A B dopant on a Ge site in alpha-quartz GeO2 (charge -1, C2 symmetry, local vibrational mode: the 2nd highest of 4, in a phonon gap) was studied in PBEsol at r2SCAN's lattice (remark: its lab check passed, but had no case like this), where its mode frequency (harmonic) equals 764 1/cm. Within PBEsol, the band of the bend of OH bonded to Al (mixed with the motion of the slab's own bonds; the lower in wavenumber of 2 such; one mode per cell) at the reacting site before the step Al-O-H* + Hf(NMe2)4 → Al-O-Hf(NMe2)3* + HNMe2 (earlier: AlMe3 monomer binds at O-H and loses Me as CH4, then H2O replaces the grafted group's Me with OH, releasing CH4 (twice)) on α-cristobalite SiO2(101) with 4.9 single silanols per nm² (1.6 nm² cell) (remark: such values missed their lab check in r2SCAN+rVV10; less sure, as it couples to atoms that were held) is found to have a harmonic normal-mode frequency of 661 1/cm. The Si-Cu pair (Si_Zn–Cu_Zn) in wurtzite OZn [P63mc, no. 186] (charge +2, C1 symmetry, local vibrational mode: the 3rd highest of 4, mainly a stretch of O-Si) was studied in PBEsol at r2SCAN's lattice (remark: its lab check passed, but had no case like this), where its mode frequency (harmonic) equals 783 1/cm. The band of the umbrella of CH3 bonded to Pt (the lower in wavenumber of 2 such; 2 modes per cell) at the reacting site after the step Pt(MeCp)Me3 → C9H15Pt* + H* (Pt(MeCp)Me3 dissociates at a C-H bond of the ring's methyl) on Ru(0001) with 0.25 ML of O in hcp hollows, (2×2) (A_cell = 1.0 nm²) was studied in PBEsol (remark: such values missed their lab check in r2SCAN+rVV10; the product may have lower forms), where its harmonic band position averaged over modes with intensities as weights equals 1183 1/cm. The band of the twist of NH2 bonded to two Mo (one mode per cell) at the reacting site before the step NH2* → NH* + H* (earlier: NH2 is adsorbed alone) on clean Mo(110) surface (A_cell = 1.1 nm²) was studied in rev-vdW-DF2 (remark: such values missed their lab check in r2SCAN+rVV10), where its harmonic normal-mode frequency equals 623 1/cm. Within PBEsol, the band of the C-O stretch of CO bonded to Ru (the lower in wavenumber of 2 such; one mode per cell) at the reacting site after the step Ru(dmbd)(CO)3 → Ru(dmbd)(CO)2* + CO (dmbd = 2,3-dimethylbutadiene) on hydroxyl-covered (0001) face of alpha-Al2O3 with 15.3 bridged OH groups/nm² (A_cell = 1.4 nm²) (remark: such values missed their lab check in r2SCAN+rVV10; the product may have lower forms) is found to have a harmonic normal-mode frequency of 1940 1/cm. The band of the symmetric N-H stretch of weakly hydrogen-bonded NH2 bonded to Si (one mode per cell) at the reacting site after the step N-H* + SiMe3(NMe2) → N-SiMe3* + HNMe2 on a-Si3N4 surface (4.3 NH2 nm⁻², 4.3 NH nm⁻²) (A_cell = 1.2 nm²) was studied in rev-vdW-DF2 (remark: such values missed their lab check in r2SCAN+rVV10; one small patch, and a learned potential made the glass; the product may have lower forms), where its harmonic normal-mode frequency equals 3312 1/cm. Within rev-vdW-DF2, the band of the bend of OH bonded to Hf (one mode per cell) at the reacting site before the step O-H* + AlMe3 → O-AlMe2* + CH4 on hydroxylated m-HfO2(-111) surface (OH coverage: 2.3 nm⁻² terminal, 2.3 nm⁻² bridging) (A_cell = 1.3 nm²) (remark: such values missed their lab check in r2SCAN+rVV10) is found to have a harmonic normal-mode frequency of 679 1/cm. The band of the rock of CH3 bonded to N (mixed with the N-C stretch of CH3 bonded to N; the highest in wavenumber of 4 such; one mode per cell) at the reacting site after the step SiMe3(NMe2) → SiMe3* + NMe2* on bare hexagonal La2O3(0001) (1.2 nm² cell) was studied in PBEsol (remark: such values missed their lab check in r2SCAN+rVV10; the product may have lower forms), where its harmonic normal-mode frequency equals 1138 1/cm. Within PBEsol, the band of the antisymmetric Ga-C stretch of CH3 bonded to Ga (one mode per cell) at the reacting site after the step GaMe3 → GaMe2* + Me* on clean Ir(111) surface (A_cell = 1.0 nm²) (remark: such values missed their lab check in r2SCAN+rVV10; the product may have lower forms) is found to have a harmonic normal-mode frequency of 528 1/cm. The Si-Si pair (Si_Ge–Si_Ge) in diamond-cubic Ge [Fd-3m, no. 227] (at the measured lattice, charge 0, D3d symmetry, local vibrational mode: the 3rd highest of 3, shared by the defect's Si and Si, 2-fold degenerate) was studied in PBEsol, where its harmonic wavenumber for a supercell of 64 lattice sites with single-k-point sampling equals 348 1/cm. The band of the bend of OH bonded to Si (mixed with the motion of the slab's own bonds; Si-O stretch of OH bonded to Si; 9 modes per cell) on OH-functionalized Si(111) surface with one group bonded to each top-layer Si (A_cell = 1.2 nm²) was studied in r2SCAN+rVV10 (remark: an idealized termination), where its harmonic band position averaged over modes with intensities as weights equals 943 1/cm and its harmonic frequency of the deuterated isotopologue (D replacing H) equals 697 1/cm. The Mg-B pair (Mg_Al–B_Al) in 2H-AlN (charge 0, Cs symmetry, local vibrational mode: the 3rd highest of 3, mostly of atoms other than the defect's B, in a phonon gap) was studied in r²SCAN (remark: its lab check passed, but had no case like this), where its mode frequency (harmonic) equals 606 1/cm and its harmonic LVM frequency for ¹⁰B instead of ¹¹B at the defect B site equals 607 1/cm. A Li dopant on a Ga site in wurtzite GaN [P63mc, no. 186] (charge -2, C3v symmetry, local vibrational mode: the highest of 7, mostly of atoms other than the defect's Li, 2-fold degenerate) was studied in RPBE at r2SCAN's lattice (remark: may lie within the host's longitudinal optical band), where its mode frequency (harmonic) equals 739 1/cm. Within RPBE, the H-Re pair (H_i–Re_W) in 2H-Se2W (2H polytype, at the measured lattice, charge 0, C2v symmetry, local vibrational mode: the 3rd highest of 3, a bend or wag of H across its bonds to W and W) is found to have a mode frequency (harmonic) of 826 1/cm. Within RPBE, the N-F pair (N_S–F_S) in molybdenite (MoS2) [P63/mmc, no. 194] (2H polytype, at the measured lattice, charge 0, C3v symmetry, local vibrational mode: the highest of 3) is found to have a mode frequency (harmonic) of 585 1/cm. Within PBEsol, the band of the O-H stretch of hydrogen-bonded OH bonded to three In (one mode per cell) at the reacting site after the step O-H* + HfCl4 → O-HfCl3* + HCl on hydroxylated bixbyite In2O3(111), with 3.4 bridging OH per nm² (1.8 nm² cell) (remark: such values missed their lab check in r2SCAN+rVV10; the product may have lower forms) is found to have a harmonic normal-mode frequency of 3307 1/cm. An interstitial H atom in sphalerite (SZn) (charge -1, C2v symmetry, local vibrational mode: the highest of 3) was studied in HSE06 at r2SCAN's lattice, where its harmonic wavenumber for a supercell of 64 lattice sites with single-k-point sampling equals 1252 1/cm.